Simulation summary

Formula; Symmetry; Functional; Lattice energy from coupled cluster with singles, doubles and perturbative triples [kJ mol⁻¹]
C2N2Se2; P212121; CCSD(T) on pairs of molecules (with Hartree-Fock, MP2 and D4 for the rest); 101